Calculated properties

Within r2SCAN+rVV10, an O atom (bonded to C, and to Si and Ti of the surface) of intact adsorbed acetone on bare TiSi₂ (001) substrate (C54 phase) (coverage 0.64 per nm²) (remark: the thin slab distorts; the surface is metastable, as it has a lower form) is found to have a d_O-C of 1.47 angstrom, an O–Si(surf) bond length of 1.80 angstrom, an O–Ti(surf) bond length of 2.22 angstrom and a height relative to the topmost heavy atom of the surface before adsorption of 1.4 angstrom.

Within r2SCAN+rVV10, an O atom (in C2H3O2; bonded to C, and to Hf of the surface; one of 2 alike) of reacted acetic acid (split into C2H3O2 (on Hf) and H (on O)) on HfO₂ (amorphous, 6.7 surface F per nm²) (coverage 0.84 per nm²) (remark: one small patch, and a learned potential made the glass; the surface is metastable, as it has a lower form; other products may be lower) is found to have a d_O-C of 1.27 angstrom, an O–Hf(surf) bond length of 2.19 angstrom and a height relative to the topmost heavy atom of the surface before adsorption of -1.3 angstrom.

Within r2SCAN+rVV10, an O atom (bonded to C and Pd; one of 4 alike) of gaseous bis(hexafluoroacetylacetonato)palladium (Pd(hfac)2) (isolated molecule) is found to have a d_O-C of 1.26 angstrom and a d_O-Pd of 1.98 angstrom.

An O atom (in C3H6O; bonded to C, and to Si of the surface; accepting an H bond from O) of reacted acetone (inserted into a surface Si-O bond) on amorphous SiO₂ surface at a coverage of 4.1 OH per nm² (coverage 0.69 per nm²) was studied in r2SCAN+rVV10 (remark: one small patch, and a learned potential made the glass; the surface is metastable, as it has a lower form; other products may be lower), where its d_O-C equals 1.44 angstrom, its O–Si(surf) bond length equals 1.63 angstrom, its H-bond distance as acceptor, measured to the H on the donor O equals 1.82 angstrom and its height relative to the topmost heavy atom of the surface before adsorption equals -0.9 angstrom.

An O atom (in CO; bonded to C, and to Mo of the surface) of reacted COS (split into CO (on Mo) and S (on Mo)) on pristine Mo(110) (coverage 0.89 per nm²) was studied in r2SCAN+rVV10 (remark: other products may be lower), where its d_O-C equals 1.24 angstrom, its O–Mo(surf) bond length equals 2.29 angstrom and its height relative to the topmost heavy atom of the surface before adsorption equals 2.2 angstrom.

An O atom (bonded to C, and to Si of the surface) of intact adsorbed CF3COOH on clean CoSi₂(111) with the surface stacking sequence Si/Co/Si (coverage 0.91 per nm²) was studied in r2SCAN+rVV10 (remark: at best metastable, as a reacted form is lower), where its d_O-C equals 1.36 angstrom, its O–Si(surf) bond length equals 1.73 angstrom and its height relative to the topmost heavy atom of the surface before adsorption equals 1.4 angstrom.

An O atom (in C5H7O2; bonded to C, and to Zr of the surface) of reacted acetylacetone (enol) (split into C5H7O2 (on Zr) and H (on O)) on hydroxylated m-ZrO₂(1̄11) slab with 4.5 bridge-bonded OH per nm² of surface (coverage 0.75 per nm²) was studied in r2SCAN+rVV10 (remark: other products may be lower), where its d_O-C equals 1.27 angstrom, its O–Zr(surf) bond length equals 2.20 angstrom and its height relative to the topmost heavy atom of the surface before adsorption equals 1.0 angstrom.

Within r2SCAN+rVV10, an O atom (bonded to C, and to Si of the surface) of intact adsorbed EtCOOH on bare Si(100) p(2×2) surface with tilted dimers (coverage 0.85 per nm²) is found to have a d_O-C of 1.44 angstrom, an O–Si(surf) bond length of 1.70 angstrom and a height relative to the topmost heavy atom of the surface before adsorption of 1.3 angstrom.

An O atom (bonded to C, and to Ru of the surface; accepting an H bond from O) of intact adsorbed hexafluoroacetylacetone (enol) on pristine Ru(0001) (coverage 0.99 per nm²) was studied in r2SCAN+rVV10, where its d_O-C equals 1.39 angstrom, its O–Ru(surf) bond length equals 2.05 angstrom, its H-bond distance as acceptor, measured to the H on the donor O equals 1.60 angstrom and its height relative to the topmost heavy atom of the surface before adsorption equals 2.0 angstrom.

Within r2SCAN+rVV10, an O atom (in CO; bonded to C; one of 2 alike) of reacted W(CO)6 (split into C4O4W (on Ir) and 2 × CO (on Ir)) on pristine Ir(111) (coverage 0.98 per nm²) (remark: other products may be lower) is found to have a d_O-C of 1.15 angstrom and a height relative to the topmost heavy atom of the surface before adsorption of 3.2 angstrom.

An O atom (in C5H7O2, which has no bond to the surface; bonded to C; accepting 3 H bonds from N; one of 2 alike) of reacted acetylacetone (enol) (split into C5H7O2 (with no bond to the surface) and H (on N)) on β-Si₃N₄(0001) slab terminated by 6.0 NH₂ and 6.0 NH per square nanometer of surface (coverage 0.67 per nm²) was studied in r2SCAN+rVV10 (remark: other products may be lower), where its d_O-C equals 1.26 angstrom, its minimum H-to-acceptor distance in H-bonds accepted from nitrogen donors equals 1.70 angstrom and its height relative to the topmost heavy atom of the surface before adsorption equals 1.5 angstrom.

An O atom (in C6H15O3Si; bonded to C and Si, and to Ru of the surface) of reacted Si(OEt)4 (split into C6H15O3Si (on Al and Ru) and C2H5O (on Al and Ru)) on bare RuAl(110) (coverage 1.00 per nm²) was studied in r2SCAN+rVV10 (remark: other products may be lower), where its d_O-C equals 1.43 angstrom, its d_O-Si equals 1.70 angstrom, its O–Ru(surf) bond length equals 2.23 angstrom and its height relative to the topmost heavy atom of the surface before adsorption equals 2.3 angstrom.

Within HSE06 at r2SCAN's lattice, interstitial O next to interstitial O in 4H-SiC (P63mc) (4H polytype, charge 0, Cs symmetry) is found to have a defect bond length d_O-C (shortest) of 1.381 angstrom and a 2nd-shortest O-C bond distance at the defect site of 1.408 angstrom.

An O atom (in C5H9O2; bonded to C, and to Ti of the surface; one of 2 alike) of reacted tBuCOOH (split into C5H9O2 (on Ti) and H (on Ti)) on bare TiN(100) (coverage 0.86 per nm²) was studied in r2SCAN+rVV10 (remark: other products may be lower), where its d_O-C equals 1.27 angstrom, its O–Ti(surf) bond length equals 2.06 angstrom and its height relative to the topmost heavy atom of the surface before adsorption equals 2.0 angstrom.

An O atom (bonded to C and Ti; one of 3 alike) of gaseous trimethoxo(pentamethylcyclopentadienyl)titanium (Ti(C5Me5)(OMe)3) (isolated molecule) was studied in r2SCAN+rVV10, where its d_O-C equals 1.40 angstrom and its d_O-Ti equals 1.83 angstrom.

An O atom (in C3H5O2; bonded to C; accepting an H bond from O) of reacted EtCOOH (split into C3H5O2 (on Al) and H (on O)) on bare α-Al2O3(0001) (coverage 0.73 per nm²) was studied in r2SCAN+rVV10 (remark: other products may be lower), where its d_O-C equals 1.24 angstrom, its H-bond distance as acceptor, measured to the H on the donor O equals 1.52 angstrom and its height relative to the topmost heavy atom of the surface before adsorption equals 2.3 angstrom.

An O atom (in C4H10AlO; bonded to C and Al; accepting 2 H bonds from N) of the adsorbed product of the step N-H* + AlMe2(OiPr) → N-AlMe(OiPr)* + CH4 on NH₂/H-terminated AlN(101̄0) (one NH₂ on each top-layer Al, one H on each top-layer N) (coverage 1.08 per nm²) was studied in r2SCAN+rVV10 (remark: the product may have lower forms), where its d_O-C equals 1.42 angstrom, its d_O-Al equals 1.77 angstrom, its minimum H-to-acceptor distance in H-bonds accepted from nitrogen donors equals 2.06 angstrom and its height relative to the topmost heavy atom of the surface before adsorption equals 0.8 angstrom.

An O atom (bonded to C, and to Al of the surface) of intact adsorbed HCOOH on bare NiAl(110) (coverage 1.08 per nm²) was studied in r2SCAN+rVV10, where its d_O-C equals 1.35 angstrom, its O–Al(surf) bond length equals 1.80 angstrom and its height relative to the topmost heavy atom of the surface before adsorption equals 1.8 angstrom.

Within r2SCAN+rVV10, an O atom (bonded to C, and to In of the surface) of intact adsorbed acetic acid on bare InP(110) (coverage 0.68 per nm²) is found to have a d_O-C of 1.23 angstrom, an O–In(surf) bond length of 2.26 angstrom and a height relative to the topmost heavy atom of the surface before adsorption of 1.0 angstrom.

An O atom (bonded to C and Si; one of 3 alike) of gaseous trimethoxy(phenyl)silane (SiPh(OMe)3) (isolated molecule) was studied in r2SCAN+rVV10, where its d_O-C equals 1.42 angstrom and its d_O-Si equals 1.63 angstrom.

Within r2SCAN+rVV10, an O atom (in C2H3O2; bonded to C, and to Mg of the surface; accepting an H bond from O; one of 2 alike) of reacted acetic acid (split into C2H3O2 (on Mg) and H (on O)) on bare (100) face of MgO (coverage 0.71 per nm²) (remark: other products may be lower) is found to have a d_O-C of 1.26 angstrom, an O–Mg(surf) bond length of 2.07 angstrom, a H-bond distance as acceptor, measured to the H on the donor O of 2.24 angstrom and a height relative to the topmost heavy atom of the surface before adsorption of 2.2 angstrom.

An O atom (in C2H3O; bonded to C, and to Ta of the surface) of reacted acetic acid (split into C2H3O (on Ta) and OH (on Ta)) on distorted form of the adsorbate-free c-TaN(100) surface (coverage 0.65 per nm²) was studied in r2SCAN+rVV10 (remark: the thin slab distorts; the surface is metastable, as it has a lower form; other products may be lower), where its d_O-C equals 1.29 angstrom, its O–Ta(surf) bond length equals 2.13 angstrom and its height relative to the topmost heavy atom of the surface before adsorption equals 1.4 angstrom.